DFT results

A randomly mixed alloy of Ag0.1Cu0.9GaO2 [R-3m] was studied in r2SCAN, where its average first-neighbour Ag–O interatomic distance equals 2.04 Å and its average first-neighbour Cu–O interatomic distance equals 1.86 Å.

Within r2SCAN, a randomly mixed alloy of B0.927Ga0.073As [F-43m] is found to have an average first-neighbour B–As interatomic distance of 2.09 Å and an average first-neighbour Ga–As interatomic distance of 2.31 Å.